{"formula": "sudburyite (PdSb)", "sg": "P6_3/mmc", "case": "+1.5% biaxial strain in the (10-10) plane", "xc": "PBE", "frequency of the lowest Γ-point optical mode (negative values denote imaginary frequencies) [cm-1]": 78.34}
{"formula": "trigonal Te", "case": "-1.5% uniaxial strain along [11-20]", "xc": "PBE", "frequency of the lowest Γ-point optical mode (negative values denote imaginary frequencies) [cm-1]": 77.48}
{"formula": "BaPbHf2O6", "sg": "I-42m", "xc": "SevenNet-0 (machine-learned potential)", "frequency of the lowest Γ-point optical mode (negative values denote imaginary frequencies) [cm-1]": -61.75}
{"formula": "monoclinic Hf5CN4", "sg": "C2/m", "xc": "PET-MAD-S 1.6 (machine-learned potential)", "frequency of the lowest Γ-point optical mode (negative values denote imaginary frequencies) [cm-1]": 107.9}
{"formula": "gamma-Ge3N4", "case": "-0.75% biaxial strain in the (001) plane", "xc": "PET-MAD-S 1.6 (machine-learned potential)", "frequency of the lowest Γ-point optical mode (negative values denote imaginary frequencies) [cm-1]": 151.6}
{"formula": "SnSe2", "case": "2D sheet, +3% biaxial strain in its plane", "xc": "PBE", "frequency of the lowest Γ-point optical mode (negative values denote imaginary frequencies) [cm-1]": 103.8}
{"formula": "cubic BiTe", "sg": "Fm-3m", "case": "+0.5% biaxial strain in the (110) plane", "xc": "PET-OMAD-S (machine-learned potential)", "frequency of the lowest Γ-point optical mode (negative values denote imaginary frequencies) [cm-1]": 104.5}
{"formula": "monoclinic In2O3", "sg": "C2/m", "xc": "PBE", "frequency of the lowest Γ-point optical mode (negative values denote imaginary frequencies) [cm-1]": 60.76}
{"formula": "trigonal GaAlAsSb", "sg": "P3m1", "case": "+5.4% shear strain between [1-100] and [0001]", "xc": "PW91", "frequency of the lowest Γ-point optical mode (negative values denote imaginary frequencies) [cm-1]": 48.58}
{"formula": "theta-CuGa2", "sg": "P4/mmm", "case": "+3% biaxial strain in the (001) plane", "xc": "PET-OMat-S (machine-learned potential)", "frequency of the lowest Γ-point optical mode (negative values denote imaginary frequencies) [cm-1]": 54.66}
{"formula": "tetragonal ZnLaScO4", "sg": "I4mm", "xc": "SevenNet-l3i5+D3(BJ) (machine-learned potential)", "frequency of the lowest Γ-point optical mode (negative values denote imaginary frequencies) [cm-1]": -192.9}
{"formula": "In2Al2AsSb3", "sg": "Pmm2", "case": "+1.6% biaxial strain in the (100) plane", "xc": "PET-OMAD-S (machine-learned potential)", "frequency of the lowest Γ-point optical mode (negative values denote imaginary frequencies) [cm-1]": 41.68}